DFT results

- the gas-phase dissociation Se(NH2)(OtBu) → Se(OtBu) + NH2: r2SCAN-D4//ωB97X-D3(BJ) (remark: not checked against measurements) ΔE_diss(0 K) 2.40 eV
- N_O point defect close to the interface of amorphous HfO2 on amorphous InGa3Zn2O8, 1.5 Å from interface 1 in a-InGa3Zn2O8, coordinated by 2 Ga and 1 Hf: DFT-HSE06 (remark: one site in one model; includes a wider rearrangement of the stack; not converged with the cell's size; an unsure charge correction; this method missed its lab check) effective Hubbard correlation energy U of the defect at charge +1 0.97 eV
- O2 as a molecular interstitial in an amorphous oxide with cation composition Ga:Zn = 1:1, adjacent to a void, where the 0 charge state is a spin-triplet O2 molecule with one O coordinated to Zn at 2.33 Å and the other to no cation: DFT-HSE06 (remark: a learned potential made the glass; not checked against measurements, and a related check on crystals missed; one site in one model) charge-state transition level (0/−1) under the CBM 1.40 eV
- the gas-phase ligand exchange Co(tmeda)Cl2 + Zn(C2H5)2 → Co(tmeda)(C2H5)Cl + Zn(C2H5)Cl, tmeda: tetramethylethylenediamine: ωB97M-V//ωB97X-D3(BJ) (remark: not checked against measurements) ΔrH(298 K) 38.7 kJ mol⁻¹, ΔG_rxn (100 °C, 1 bar) 39.2 kJ mol⁻¹, ΔG_rxn (200 °C, 1 bar) 39.3 kJ mol⁻¹, ΔG_rxn (300 °C, 1 bar) 39.4 kJ mol⁻¹, ΔG_rxn (400 °C, 1 bar) 39.4 kJ mol⁻¹
- (CH)_Se defect in isolated 1L 1T-HfSe2: DFT-HSE06 (remark: a shallow level, mostly set by the cell's size; depends on the cell's size; such values missed their lab check) charge-state transition level (0/−1) referenced to the VBM 0.21 eV, charge-state transition level (0/−1) under the CBM 1.15 eV, ε(0/-1) vs. vacuum -5.93 eV
- hydroxylated α-cristobalite SiO2(101) (single silanols, 4.9 OH/nm²), reaction B-O-H* + SiCl4 → B-O-SiCl3* + HCl (next cycle's ligand exchange; following O-H* + BCl3 → O-BCl2* + HCl and then O-BCl2* + H2O → O-BCl(OH)* + HCl and then O-BCl(OH)* + H2O → O-B(OH)2* + HCl; the grafted B is bonded to one O of the surface), cell area 1.63 nm²: HSE06-D3(BJ)//r2SCAN+rVV10 calculated band gap of the thin slab before the reaction step (surface states included) 7.70 eV, vacuum-aligned highest occupied eigenvalue of the initial slab -8.98 eV, lowest unoccupied eigenvalue of the slab prior to the step (E_vac = 0) -1.28 eV, calculated HOMO–LUMO gap of the thin slab after reaction (including surface states, any gaseous by-product removed) 7.52 eV, energy of the slab's highest occupied state with respect to vacuum after reaction and desorption of any gaseous byproduct -8.76 eV, lowest unoccupied energy level of the product slab with respect to vacuum, without any gaseous by-product -1.24 eV
- regular Si–Si bond near the relaxed Si0.75Ge0.25(001)/SiO2 interface, 0.5 Å into the Si0.75Ge0.25 from interface 1, at a site bonded to 1 Ge + 1 O + 2 Si, Fermi level at the VBM of Si0.75Ge0.25: DFT-HSE06 (remark: one site in one model; not checked against measurements) charge-state 0 formation energy measured from the as-built neutral site 0.00 eV
- hydroxylated α-Al2O3(1-102) surface with 4.1 nm⁻² terminal and 4.1 nm⁻² bridging OH, reaction O-H* + TiCl4 → O-TiCl3* + HCl (first ligand exchange), cell area 1.22 nm²: r2SCAN+rVV10 (remark: not checked against measurements; other bonds change too) net energy change from isolated reactants to isolated products -1.73 eV
- organosilicate glass (SiCOH) with CH2 as a quarter of its bridges (modelled as Si32C16O48H32), reaction Si-C + HBr → Si-Br + H-C of one molecule with one Si-C bond, at one 1.85 Å bond picked as typical, with the attacked Si bonded to 2 O and 2 C, and the leaving C to 2 H and 2 Si at angles of 109°, 109° and 110° to the bond: rev-vdW-DF2 on r2SCAN+rVV10 geometries (remark: barely checked against measurements; the glass is a bond-switching model; probably about 0.2 eV too low, to judge by coupled cluster on molecules) saddle-point energy (isolated molecule + pristine glass taken as zero) 1.47 eV, transition-state energy above the molecule's lowest state beside the bond 1.19 eV
- pristine TiN(100), ordered monolayer of the thiol C6H5F9S (R-SH → RS* + ½ H2, R = 1H,1H,2H,2H-perfluorohexyl), 2.8 molecules/nm², 1 per cell: rev-vdW-DF2 (remark: not checked against measurements) grafting energy per molecule from the vapour onto the ungrafted surface (favourable when negative) -1.61 eV, reaction energy per unit area relative to the uncoated surface and gas-phase molecules (negative = favorable) -4.5 eV/nm², bare-substrate work function 3.20 eV
- 4H-SiC (space group P63mc), Al on Si's site next to vanadium (V, which isn't a vacancy) on Si's site, 4H polytype, charge 0, on the Si site with 4 C at 1.89 to 1.90 Å and the Si site with 4 C at 1.88 to 1.89 Å: DFT-r2SCAN ⟨q_Bader⟩ over 4 Si atoms at 4.1 Å from the defect centre 2.73 e, net atomic charge from Bader analysis for one C atom 4.5 Å from the center of the defect -2.73 e, net atomic charge from Bader analysis for one Si atom 4.6 Å from the center of the defect 2.73 e
- gas-phase protolysis Pt(CH3)(NH2)2Cp + NH3 → Pt(NH2)3Cp + CH4: ωB97X-D3(BJ) d(Pt-C) for the reacting bond of reactant 1 2.04 Å, MBO of the reacting Pt–C bond in reactant 1 0.94, Hirshfeld charge q_Pt in reactant 1 0.56 e, length of the reacting H–N bond in the second reactant 1.01 Å, Mayer bond order in reactant 2 of the H–N bond involved in the reaction 1.00
- Si(110), with one H on each top Si atom, etch step (*Si)(*SiH)2SiI + I2(g) → (*SiH)2SiI2 + *SiI (I2 breaking the Si-Si back bond), 1.25 nm² cell: r2SCAN+rVV10 (remark: its k-points omit Γ, so the gap may be too wide) pre-reaction highest occupied energy level of the slab with respect to vacuum -5.46 eV, vacuum-referenced lowest unoccupied eigenvalue of the slab prior to the step -3.39 eV
- Al8Mo3 (space group C2/m), interstitial O next to a vacancy of Mo, vacancy on the 2a Mo site, cell with β = 101°: DFT-r2SCAN (remark: not checked against measurements) ΔEf relative to the most stable O site (Al-rich limit set by E_f = 0 for a native defect) 0.00 eV, ΔEf relative to the most stable O site (Mo-rich limit set by E_f = 0 for a native defect) 1.26 eV, defect formation energy relative to the lowest-energy O site, with chemical potentials halfway between their extremes 0.00 eV
- amorphous ternary oxide containing indium and gallium in a mole ratio of 1 to 2, O atom (bonded to 1 In and 2 Ga; 2.58 Å from the defect) at an O vacancy (charge +2; the missing O was bonded to 2 In and 1 Ga; nearest metals In at 2.2 Å, In at 2.3 Å, Ga at 2.8 Å, Ga at 3.3 Å and Ga at 3.5 Å): DFT-r2SCAN (remark: not checked against measurements; a learned potential made the glass; includes a lasting rearrangement of the glass; without the cell's charged background, about 0.2 eV higher per unit of positive charge; with the core hole its sign may differ) initial-state oxygen 1s core-electron binding energy minus its mean value in the film without defects 0.94 eV, initial-state contribution to the O 1s binding energy shift, referenced to the same atom with no defect present 0.59 eV
- zinc-blende CdTe (space group F-43m), interstitial Al: r2SCAN+rVV10 with HSE06 band edges (remark: a lower state may be missing) max. stable charge state q 3 e, minimum stable charge q_min 0.00 e
- ZnO (P63mc) with V on 2.78% of the Zn sites (1.2×10²¹ cm⁻³), periodic array of neutral dopants, at the undoped r2SCAN lattice, no spin-orbit coupling: LAK on r2SCAN geometries (remark: not checked against measurements) Fermi energy referenced to the CBM (RBA, dopant-free host, same electron density) 1.181 eV, electronic density of states at EF from the undoped band structure, rigidly filled with the same number of conduction electrons 2e+21 per eV per cm³
- Wulff shape of α (corundum, R-3c) Ga2O3, with water at a chemical potential of -1.0 eV from a free molecule's energy at 0 K, built from the faces (0001), (01-12), (10-10), (11-20): r2SCAN+rVV10 (remark: not checked against measurements) area share of the (11-20) faces 26 %, area share of the (0001) faces 19 %, area share of the (01-12) faces 37 %, area share of the (10-10) faces 18 %
- amorphous ternary oxide containing indium and gallium in a mole ratio of 1 to 1, O atom (bonded to 3 In; 2.95 Å from the defect) at interstitial H (charge -1; as H on metal; nearest metals Ga at 1.8 Å, In at 1.9 Å, In at 3.0 Å, In at 3.6 Å and In at 3.7 Å): LAK on r2SCAN geometries (remark: such values missed their lab check; a learned potential made the glass; usually not the lowest form at this charge; includes a lasting rearrangement of the glass) ¹⁷O C_Q -3.50 MHz
- 1L-GaSe on polar 1L-In2Te3 (α-In2Se3 type), 2×2 on √3×√3R30° supercell, mismatch taken by the polar layer, difference toward-GaSe minus away-from-GaSe dipole: optB86b-vdW (remark: not checked against measurements; sensitive to the choice of valence shells) change in total energy per unit area 0.61 meV/Å^2
- silicon-rich hydrogenated amorphous silicon nitride (SiN:H) with 13% H (modelled as Si52N56H16), reaction Si-H + HCl → Si-Cl + H2 of one molecule with one Si-H bond, at one 1.48 Å bond picked for a low transition state, with the attacked Si bonded to 1 H and 3 N, and the leaving H to 1 Si, before the molecule comes: r2SCAN+rVV10 (remark: the glass is a bond-switching model) Bader effective charge of the Si being attacked 2.98 e, atoms-in-molecules (AIM) net charge of the leaving hydrogen -0.67 e
- zinc-blende SiGe (space group F-43m, No. 216), Ag-for-Si substitution, an ordered alloy, charge 0, spin 1/2, about Cs symmetry, nucleus: Ag with 4 Ge at 2.47 to 2.54 Å, part of the defect, 2.53 Å from the atom with the most spin: DD-PBE0 on HSE06 geometries (remark: not the lowest state that a search found; not HSE06's ground state; may be spin-contaminated; sensitive to the k-mesh) atomic spin population (Voronoi partitioning) 0.129 electrons
- amorphous ternary oxide containing gallium and zinc in a mole ratio of 2 to 1, Ga atom (neighbours O at 1.83, 1.87 and 1.89 Å; nearest metal Zn at 2.75 Å; 1.82 Å from the defect) with the most spin in its sphere at an O vacancy (charge +1; the missing O was bonded to 2 Ga and 1 Zn; nearest metals Ga at 1.8 Å, Zn at 1.9 Å, Ga at 2.2 Å, Ga at 2.7 Å and Zn at 3.3 Å): DFT-r2SCAN (remark: a learned potential made the glass; this form is never the stable one in HSE06) s contribution to the local spin moment in the PAW sphere 0.113 electrons, p contribution to the atom's net spin in its projector augmented-wave (PAW) sphere 0.116 electrons, l = 2 spin population in the atom's PAW augmentation sphere 0.010 electrons
- α-AlF3(01-12) at its fivefold site, ligand transfer F* + SiCl4 → Cl* + SiFCl3, which hands Cl to a top Al atom (originally bonded to 5 F; already with 1 Cl in place of as many F), 1.92 nm² cell: RPBE//r2SCAN+rVV10 (remark: r2SCAN+rVV10 missed its lab check on barriers; other bonds change too; the barrier may be largely the molecule's release from another site) ΔE‡ relative to the adsorbed state 1.20 eV, ETS − E_separated reactants 1.59 eV, reverse activation barrier relative to the adsorbed products 0.20 eV
- freestanding (011)-oriented Hf0.5Zr0.5O2 thin film 8 cation layers thick, cut from the ferroelectric orthorhombic Pca2_1 phase, spontaneous polarization along c, Hf and Zr on alternating atomic planes, substitutional NH on O sites at 1 per 37 Å² of each surface: r2SCAN+rVV10 (remark: the same calculation in HSE06 missed its lab check; it may have no barrier to the lower form; sensitive to the arrangement of H; only metastable; the k-mesh can miss a band edge) ionization energy from the bulk VBM at the positive polar surface 5.59 eV, bulk-based ionization potential (IP) of the negative polar face 6.72 eV
- amorphous In-Ga-Zn-O (In:Ga:Zn = 1:4:1), Ga atom (bonded to 4 O; 2.62 Å from the defect) at interstitial H (charge -1; as H on metal; nearest metals Zn at 1.7 Å, Zn at 1.7 Å, Ga at 2.6 Å, Ga at 3.1 Å and In at 3.3 Å): HSE06 on r2SCAN geometries (remark: such values missed their lab check; a learned potential made the glass; usually not the lowest form at this charge) ⁷¹Ga quadrupole coupling constant (C_Q) -15.7 MHz
- single N atom inserted into amorphous Ti35Si22N43, in one cell, at the most stable site, with nearby atoms Si 1.73, Ti 2.03, Ti 2.06, Ti 2.28, Ti 2.31 Å away: DFT-r2SCAN (remark: a learned potential made the glass) wavenumber of the lowest of three localised nitrogen modes in a rigid host 402 cm^-1, N vibrational frequency (host atoms fixed, middle of three modes) 470 cm^-1, highest of the three local vibrational mode (LVM) frequencies of N in the frozen host 795 cm^-1
- intermediate of the gas-phase ligand exchange Zr(N(CH3)2)4 + AlH3 → ZrH(N(CH3)2)3 + AlH2(N(CH3)2), spin multiplicity 1, containing both the breaking and the forming bonds: ωB97X-D3(BJ) Zr-N internuclear distance for the bond broken in going from reactants to products 2.25 Å, MBO(Zr–N) for the bond broken during the reaction 0.48, Al-H internuclear distance for the bond broken in going from reactants to products 1.66 Å, MBO(Al–H) for the bond broken during the reaction 0.65, Zr–H distance (bond formed in the reaction) 2.18 Å, zirconium-hydrogen bond order from Mayer analysis for the bond that the reaction forms 0.31
- single Co atom adsorbed on the Ti(0001) surface at a biaxial tensile strain of 1.5%: transition-state theory on r2SCAN+rVV10 with PBEsol's prefactor (remark: not checked against measurements; the adatom is metastable, as it's lower once it enters or rearranges the surface; functionals disagree on its spin; only a scale, as the barrier is under 3 kT) adatom hop rate per path along the easy diffusion direction at 250 °C 2e+11 s⁻¹, adatom hop rate per path along the easy diffusion direction at 400 °C 3.8e+11 s⁻¹
- bare RuO2(110), reaction ZnEt2 → ZnEt* + Et* (dissociative adsorption), 1.18 nm² cell: r2SCAN+rVV10 (remark: r2SCAN+rVV10's magnetism here may be an artefact) q_Bader of the reacting Ru atom at the TS 1.67 e, q_Bader of the reacting Zn atom at the TS 1.02 e, q_Bader of the reacting C atom at the TS -0.37 e
- rutile SnO2 (space group P42/mnm, No. 136), Tc-for-Sn substitution, global-minimum configuration found for each charge state: DFT-r2SCAN (remark: not checked against measurements) V_rel (q = +1, EF = VBM) -4.7 Å3, relaxation volume at charge +1, Fermi level at the bottom of the conduction band 3.9 Å3
- monoclinic HfO2, interstitial Ni, total magnetic moment 0 μB for q = 0 and 1 μB for q = -1: DFT-r2SCAN (remark: one charge is never the lowest (negative U); one charge would lose its carrier to a band) mass-weighted atomic displacement between the relaxed 0 and -1 charge states 2.58 amu^½ Å, max. atomic displacement, 0/-1 0.19 Å